First-principles data

Q: What does WC give for an orthorhombic PbSnS2(100) slab (Pmmn) (thickness t = 4.1 Å)?
A: The electron affinity (EA) is 3.3 eV.